DFT results

Calculations on GaIn3AlN5 [Imm2] with mBJ yield a hole effective mass mh* harmonically averaged over directions of 0.456 m0.

With r²SCAN, we obtain for cubic CsLi3Ta4S12 [Im-3] (remark: doubtful) a hole effective mass mh* harmonically averaged over directions of 0.167 m0.

Calculations on inverse spinel Mg2TiO4 [Imma] (+3% biaxial strain in the (010) plane) with GGA-PBEsol (remark: doubtful) yield a hole effective mass mh* harmonically averaged over directions of 1.198 m0.

Calculations on tetragonal SrIn2O4 [I4/mmm] with rev-vdW-DF2 yield a hole effective mass mh* harmonically averaged over directions of 1.654 m0, a Voigt–Reuss–Hill shear modulus of 51.53 GPa, a VRH-averaged elastic modulus E of 135.0 GPa, an elastic tensor component C11 of 204.2 GPa and an elastic tensor component C12 of 41.04 GPa.

With GGA-PBEsol, we obtain for rhombohedral Cd2Mg5S4Se3 [R3m] a hole effective mass mh* harmonically averaged over directions of 0.453 m0.

Calculations on CaAg2S2 [P-3m1] (at 10 GPa) with r²SCAN yield a hole effective mass mh* harmonically averaged over directions of 0.491 m0 and a median optical transition energy E_med of 5.881 eV.

Calculations on Be2CuScTe4 [Ama2] with r²SCAN yield a hole effective mass mh* harmonically averaged over directions of 0.870 m0 and an energy relative to the ordered I-42m structure of 7.074 meV/atom.

With GLLB-SC, we obtain for tetragonal Ba2TiSnO6 [P4/mmm] (remark: doubtful) a hole effective mass mh* harmonically averaged over directions of 1.371 m0.

Calculations on monoclinic Pb6STe5 [C2/m] (-2% biaxial strain in the (010) plane) with GGA-PBEsol (remark: doubtful: the gap is so narrow that the bands may be inverted) yield a hole effective mass mh* harmonically averaged over directions of 0.094 m0.

Calculations on trigonal Mg2Be4Se3Te3 [P3m1] with r²SCAN yield a hole effective mass mh* harmonically averaged over directions of 0.477 m0.

Calculations on 2H delafossite CuGaO2 (+2% uniaxial strain along [0001], other dimensions held) with GGA-PBEsol (remark: doubtful) yield a hole effective mass mh* harmonically averaged over directions of 3.599 m0.

With rVV10, we obtain for monoclinic C6H14S5 [C2] (at 3 GPa) a hole effective mass mh* harmonically averaged over directions of 1.364 m0.

Calculations on monoclinic C2H2N6O4 [P2_1/c] (at 6 GPa) with HSE06+D3(BJ) (remark: doubtful) yield a hole effective mass mh* harmonically averaged over directions of 4.810 m0.

Calculations on trigonal SrZnS2O8 [P-3] with GGA-PBEsol yield a hole effective mass mh* harmonically averaged over directions of 2.010 m0, a Voigt–Reuss–Hill shear modulus of 30.48 GPa, a VRH-averaged elastic modulus E of 73.82 GPa, an elastic tensor component C11 of 77.45 GPa and an elastic tensor component C12 of 7.34 GPa.

With SCAN, we obtain for cubic Be3HgS4 [P-43m] a hole effective mass mh* harmonically averaged over directions of 0.527 m0.

Calculations on orthorhombic LaSc3O6 [Imm2] (-1% biaxial strain in the (010) plane) with GGA-PBEsol yield a hole effective mass mh* harmonically averaged over directions of 1.038 m0, a strain energy per atom of 2.764 meV/atom and an average in-plane normal stress (+ tensile, − compressive) of -3.383 GPa.